Calculated properties

When a hydroxyl's O at an O vacancy holding two H (charge +2) in amorphous InGaZnO4 (a-InGaZnO4) is calculated with LAK ΔSCF on r2SCAN geometries (remark: a learned potential made the glass; without the cell's charged background, about 0.2 eV higher per unit of positive charge; some sites aren't minima in HSE06; some sites include a lasting rearrangement of the glass), the core-level O 1s binding-energy shift (relative to its element's mean in the defect-free film, mean over 15 sites) is 1.55 eV, the core-level O 1s binding-energy shift (relative to its element's mean in the defect-free film, lowest of 15 sites) is 0.61 eV, the core-level O 1s binding-energy shift (relative to its element's mean in the defect-free film, highest of 15 sites) is 2.15 eV, the core-level O 1s binding-energy shift (relative to its element's mean in the defect-free film, mean over the 4 sites where it's bonded to 1 In and 1 Ga) is 1.38 eV and the core-level O 1s binding-energy shift (relative to its element's mean in the defect-free film, mean over the 3 sites where it's bonded to 1 In, 1 Ga and 1 Zn) is 1.75 eV.